Computed values

When monoclinic Fe5Na2O8 (P2/m) is calculated with r2SCAN, the enthalpy of formation is -1.62 eV per atom.
We ran r2SCAN on U3P3S (R3c) and found that its enthalpy of formation is -1.39 eV per atom.
We ran PBE on tetragonal Pd2PrSi2 (I4/mmm) and found that its enthalpy of formation is -0.93 eV per atom.
We ran PBE on hexagonal AlSrBO4 (P63) and found that its enthalpy of formation is -2.83 eV per atom.
We ran r2SCAN on ScTiW2B6 (Amm2) and found that its enthalpy of formation is -0.78 eV per atom.
When orthorhombic AgCsCl2 (Cmcm) is calculated with PBEsol, the enthalpy of formation is -1.26 eV per atom.
When rhombohedral Nb2MgLiB6 (R3m) (no spin) is calculated with r2SCAN, the enthalpy of formation is -0.55 eV per atom.
When PdPtCu2 (Fm-3m) is calculated with r2SCAN, the enthalpy of formation is -0.13 eV per atom.
We ran r2SCAN on tetragonal Re4BeCu2O16 (I4122) and found that its enthalpy of formation is -1.61 eV per atom.
We ran r2SCAN+rVV10 on hexagonal LuKTe2 (P63/mmc) and found that its enthalpy of formation is -1.57 eV per atom.
We ran r2SCAN+rVV10 on rhombohedral BaPbC2O6 (R3m) and found that its enthalpy of formation is -2.00 eV per atom.
We ran r2SCAN on hexagonal ScRbCl3 (P63/mmc) and found that its enthalpy of formation is -2.25 eV per atom.
We ran r2SCAN on KIrCl4F2 (C2/c) and found that its enthalpy of formation is -1.36 eV per atom.
When cubic InCuCs2Cl6 (Fm-3m) is calculated with r2SCAN+rVV10, the enthalpy of formation is -1.72 eV per atom.
We ran r2SCAN+rVV10 on monoclinic PtIF (Pc) and found that its enthalpy of formation is -0.61 eV per atom.
We ran r2SCAN+rVV10 on trigonal Cs2PoCl6 (P-3m1) and found that its enthalpy of formation is -1.70 eV per atom.
When orthorhombic AlPtRh4Mn2B2 (Pmc21) is calculated with r2SCAN, the enthalpy of formation is -0.66 eV per atom.
We ran PBE on monoclinic Nb2LiNaO6 (P2/m) and found that its enthalpy of formation is -2.44 eV per atom.
When monoclinic BiSrO2Cl (C2/m) is calculated with r2SCAN+rVV10, the enthalpy of formation is -2.28 eV per atom.
When hexagonal Al9Fe2Sr (P6/mmm) is calculated with r2SCAN, the enthalpy of formation is -0.25 eV per atom.
We ran r2SCAN+rVV10 on orthorhombic AuRbAs2 (Cmce) and found that its enthalpy of formation is -0.37 eV per atom.
We ran r2SCAN on BiOF (P-62m) and found that its enthalpy of formation is -1.75 eV per atom.
When K3Ca2MnBi3 (P4/nmm) is calculated with r2SCAN, the enthalpy of formation is -0.69 eV per atom.
We ran r2SCAN+rVV10 on triclinic SiI2 (silicon diiodide) (P-1) and found that its enthalpy of formation is -0.08 eV per atom.
In experiments on BaI2 (Pnma), the formation enthalpy is -602 kJ/mol (298 K). We ran PBE on orthorhombic barium iodide (no spin) and found that its enthalpy of formation is -1.82 eV per atom.
When orthorhombic Y2TiO5 (Pnma) is calculated with r2SCANh, the enthalpy of formation is -3.77 eV per atom.
We ran r2SCAN on tetragonal SnRhSrF (P4/nmm) and found that its enthalpy of formation is -1.96 eV per atom.
We ran r2SCAN on rhombohedral AlMg3La2 (R-3m) and found that its enthalpy of formation is -0.24 eV per atom.
When orthorhombic AuCs2SF (Cmcm) is calculated with HSE06, the enthalpy of formation is -1.57 eV per atom.
We ran r2SCAN on rhombohedral Cu3SiTe3 (R-3) and found that its enthalpy of formation is 0.11 eV per atom.
We ran r2SCAN+U+rVV10 on rhombohedral HfMnCl6 (R-3) and found that its enthalpy of formation is -1.90 eV per atom.
We ran r2SCAN on full-Heusler GaTaFe2 (no spin) and found that its enthalpy of formation is -0.14 eV per atom.